Computed values

DFT (PBEsol) gives ScGaAl (Pmma) a V/N of 17.5 Å³/atom.

DFT (PBEsol) predicts that Li3HF2 (C2/c) has a V/N of 8.0 Å³/atom.